Calculated properties

O2* → 2 O* on Ir(211)
functional: rev-vdW-DF2
remark: this method missed its lab check; it probably has a faster way to split
reaction barrier measured from the adsorbed reactant: 0.01 eV
TS energy vs. gas-phase reactant: -2.56 eV

quartz (SiO2) in P3221, Bi_Si defect
functional: r2SCAN with HSE06 band edges + a polaron self-interaction correction
remark: spin-orbit coupling matters here, and is left out; may be too deep; a charge may not be stable; the host's gap may be too narrow; this method missed its lab check
charge-state transition level (0/1−) referenced to the VBM: 3.63 eV
charge-state transition level (0/1−) under the CBM: 4.16 eV

hydroxylated monoclinic HfO2(-111), with 2.3 terminal OH and 2.3 bridging OH per nm², reaction O-Hf(NEt2)3* + H2O → O-Hf(NEt2)2(OH)* + HNEt2 (co-reactant's ligand exchange; following O-H* + Hf(NEt2)4 → O-Hf(NEt2)3* + HNEt2; the grafted Hf is bonded to two O of the surface), 1.31 nm² cell
functional: transition-state theory on HSE06-D3(BJ)//r2SCAN+rVV10
remark: r2SCAN+rVV10 missed its lab check on barriers; a higher saddle may lie on the way; the barrier may be largely the molecule's release from another site
lg(r/s⁻¹) per free surface site, gas → TS, 1 Torr, 300 °C: -2.9
lg(r/s⁻¹) per free surface site, gas → TS, 1 Torr, 400 °C: -2.2
base-10 logarithm of the rate constant (s⁻¹) at 100 °C, with the adsorbed state as the initial state: -9.5
base-10 logarithm of the rate constant (s⁻¹) at 200 °C, with the adsorbed state as the initial state: -4.8
base-10 logarithm of the rate constant (s⁻¹) at 300 °C, with the adsorbed state as the initial state: -1.7
base-10 logarithm of the rate constant (s⁻¹) at 400 °C, with the adsorbed state as the initial state: 0.4

MgAl2O4 spinel, N_i defect
functional: DD-RSH-CAM
remark: a lower state may be missing; the host's gap may be too wide; this method missed its lab check
charge-state transition level (1−/3−) referenced to the VBM: 7.34 eV
charge-state transition level (1−/3−) under the CBM: 1.89 eV

TiSi2 in Fddd, vacancy-mediated Co diffusion, substituting for Ti, as a complex with a vacant Ti site, axes ordered a < b < c
functional: DFT (r2SCAN)
remark: not checked against measurements; a structure wasn't relaxed in its final electronic state; an upper bound; activation energies built on it missed their lab check
migration energy along [011]: 4.22 eV
E_m (3D), upper bound: 4.23 eV
highest saddle-point energy for solute jumps, relative to the most stable solute–vacancy pair: 2.46 eV

bulk GaAs (F-43m) in which 3.12% of the arsenic sites are occupied by sulfur (impurity density 6.9×10²⁰ cm⁻³), without spin-orbit coupling, periodic arrangement of neutral dopant atoms, undoped bulk r2SCAN cell dimensions
functional: TASK on r2SCAN geometries
remark: the same calculation in HSE06 missed its lab check
computed energy gap change of the dopant-free host with an equal number of excess electrons in a homogeneous neutralizing background: -0.015 eV

Si(100)-(2×1), with one Cl on each dimer atom, etch step (*Ge)(*Si)(*SiCl)SiCl → the surface without it + SiCl2(g) (SiCl2 leaving, with its neighbour's Cl; Ge in place of one of the site's Si neighbours), 1.18 nm² cell
functional: r2SCAN+rVV10
ZPE correction to E_a: -0.10 eV

Rh2Si in Pnma
functional: RPBE + Boltzmann transport
remark: the same calculation in r2SCAN missed its lab check; the mean free path is too short for Boltzmann transport to be reliable
ρ_ph along the a axis at 673 K: 133 μΩ-cm
phonon-limited electrical resistivity along b at 673 K: 150 μΩ-cm
c-axis phonon-limited resistivity at 673 K: 92.1 μΩ-cm
orientationally averaged phonon-limited resistivity at 673 K: 120 μΩ-cm

InGaZnO4 (amorphous, quench rate = 270 K/ps), O atom (bonded to 2 In and 1 Ga at 1.81 to 2.26 Å), no defects, quench #1
functional: DFT (r2SCAN)
remark: such values missed their lab check; a learned potential made the glass
¹⁷O quadrupolar coupling constant C_Q: 5.21 MHz
asymmetry parameter of the nuclear quadrupole interaction: 0.84

O diffusion into the Ru(0001) surface, 1.7 O atoms/nm², from the lowest-energy site within 2.15 Å below the surface to the lowest-energy site at a depth of 2.15–4.3 Å
functional: r2SCAN+rVV10 + harmonic transition-state theory on rescaled rev-vdW-DF2 geometries and vibrations
common logarithm of the first-order rate constant (s⁻¹) at 200 °C: -16.3
common logarithm of the first-order rate constant (s⁻¹) at 300 °C: -11.1
common logarithm of the first-order rate constant (s⁻¹) at 400 °C: -7.5

single Mg adatom at a close-packed step on vicinal Mo(110)
functional: transition-state theory on PBEsol with r2SCAN+rVV10's prefactor
remark: the same calculation in r2SCAN+rVV10 missed its lab check on barriers
Γ_edge per path for hops along the step foot at 25 °C: 2.7e+08 s⁻¹
Γ_edge per path for hops along the step foot at 100 °C: 1.8e+09 s⁻¹
Γ_edge per path for hops along the step foot at 250 °C: 1.5e+10 s⁻¹
Γ_edge per path for hops along the step foot at 400 °C: 5.1e+10 s⁻¹

reaction CF3C(O)2CHC(CF3)O* → hfac* + O* on Rh(211), hfac: hexafluoroacetylacetonate
functional: rev-vdW-DF2
r(C···O) of the scissile bond in the transition structure: 1.87 angstrom
ν‡ (magnitude of the imaginary frequency, fixed slab): 311 1/cm
net QTAIM charge on the adsorbate in the transition state: -1.49 e
ΔZPE‡ (forward): -0.02 eV